* the gas-phase dissociative electron attachment e⁻ + SnF4 → SnF3 + F⁻: CCSD(T)//ωB97X-D3(BJ) (remark: not checked against measurements) reaction threshold energy from thermochemistry at 0 K 1.33 eV
* gas-phase dissociative electron attachment e⁻ + Si(nPr)F2 → Si(nPr)F + F⁻: CCSD(T)//ωB97X-D3(BJ) (remark: not checked against measurements) reaction threshold energy from thermochemistry at 0 K 1.83 eV
* Cl-atom loss on electron ionization of gaseous CoCl2(OH) (products: CoCl(OH)⁺ + Cl + 2 e⁻): CCSD(T)//ωB97X-D3(BJ) (remark: not checked against measurements) reaction threshold energy from thermochemistry at 0 K 12.05 eV
* gas-phase dissociative ionization e⁻ + Ru(C6H6)(cod) → Ru(C6H6)⁺ + cod + 2 e⁻, cod: 1,5-cyclooctadiene: B2GP-PLYP-D3(BJ)//ωB97X-D3(BJ) (remark: not checked against measurements) reaction threshold energy from thermochemistry at 0 K 10.54 eV
* the gas-phase dissociative ionization e⁻ + WH4 → WH3⁺ (rearranged) + H + 2 e⁻: CCSD(T)//ωB97X-D3(BJ) (remark: not checked against measurements; a ground state's spin is unsure) reaction threshold energy from thermochemistry at 0 K 11.40 eV
* gas-phase ion-pair formation e⁻ + Mo(NtBu)2Me → Mo(NtBu)2⁺ + CH3⁻ + e⁻: r2SCAN-D4//ωB97X-D3(BJ) (remark: not checked against measurements) reaction threshold energy from thermochemistry at 0 K 9.07 eV
* gas-phase dissociative ionization e⁻ + Ge(CH2Ph)Cl3 → Ge(CH2Ph)Cl2 + Cl⁺ + 2 e⁻: PBE0-D3(BJ)//ωB97X-D3(BJ) (remark: not checked against measurements) reaction threshold energy from thermochemistry at 0 K 16.87 eV
* the gas-phase dissociative ionization e⁻ + ZnMe(hfac) → Zn(hfac) + CH3⁺ + 2 e⁻, hfac: hexafluoroacetylacetonato: ωB97M-V//ωB97X-D3(BJ) (remark: not checked against measurements) reaction threshold energy from thermochemistry at 0 K 12.94 eV